{"compound": "Sc₃Pd₂AlGa₃", "space_group": "P-6, No. 174", "method": "DFT-PBEsol", "remark": "doubtful: the cell and its end members may not have kept one structure", "energy of mixing from Sc3Pd2Ga4 and Sc3Pd2Al4 in the P-6 structure [meV/atom]": 31.65}